1. Au1 Ca1 Si1 (No. 194): r2SCAN dip position in the reflection spectrum 550 nm, reflectance at the dip 48 %
2. Co2 Ga2 Mn2 Ni1 Rh1 (No. 115): r2SCAN dip position in the reflection spectrum 460 nm, reflectance at the dip 46 %
3. Ag1 Au1 Mg3 (No. 221): r2SCAN dip position in the reflection spectrum 400 nm, reflectance at the dip 59 %
4. ZrPt (Pm-3m): r2SCAN dip position in the reflection spectrum 430 nm, reflectance at the dip 16 %
5. Bi1 Ca2 Sb1 Zr2 (No. 99): r2SCAN+rVV10 dip position in the reflection spectrum 590 nm, reflectance at the dip 31 %
6. Cl2 H1 Pa1 (No. 194): r2SCAN+rVV10 dip position in the reflection spectrum 560 nm, reflectance at the dip 5 %
7. La4 Se3 (No. 166): r2SCAN+rVV10 dip position in the reflection spectrum 540 nm, reflectance at the dip 24 %
8. Al4 Au3 La2 Sc1 (No. 115): r2SCAN dip position in the reflection spectrum 550 nm, reflectance at the dip 49 %